## wurtzite beryllium oxide, B_Be–B_Be pair, charge state -2, C1 symmetry
HSE06 at r2SCAN's lattice results
minimum B-O bond distance at the defect site: 1.393 Å
2nd-shortest B-O bond distance at the defect site: 1.435 Å